Calculated properties

| compound | space group | case | method | result |
|---|---|---|---|---|
| LaScSi | I4/mmm | neutral Va_Si defect, Si-rich conditions | r2SCAN | unrelaxed formation energy E_f 3.08 eV; change in net magnetic moment 1.2 μ_B |
| Mg3TiNi2 | Fd-3m | neutral Va_Ni defect, Ni-rich conditions | r2SCAN | unrelaxed formation energy E_f 2.07 eV; change in net magnetic moment 0.0 μ_B |
| Ta5Ge3 | I4/mcm | neutral Ge vacancy, site 8h at 0.36 0.86 0, Ge-rich | r2SCAN | unrelaxed formation energy E_f 2.05 eV; change in net magnetic moment 0.0 μ_B |
| 3R-molybdenum disulphide | - | neutral Va_S defect, lattice site 3a (0 0 0.25), μ_S at the S-rich limit | r²SCAN+rVV10 | unrelaxed formation energy E_f 3.25 eV; change in net magnetic moment 0.0 μ_B |
| TiAuAl | P63/mmc | neutral Al vacancy, Al-rich | r2SCAN | unrelaxed formation energy E_f 2.36 eV; change in net magnetic moment 0.4 μ_B |
| Sr2Cu2CoO2S2 | I4/mmm | neutral Sr vacancy, Sr-rich | r2SCAN | unrelaxed formation energy E_f 5.94 eV |
| PdIrTeO6 | P-31c | neutral Va_Te defect, Te-rich conditions | r2SCAN | unrelaxed formation energy E_f 7.17 eV; change in net magnetic moment -5.9 μ_B |
| LaCrSe3 | Pnma | neutral Va_La defect, La-rich conditions | r2SCAN | unrelaxed formation energy E_f 6.40 eV |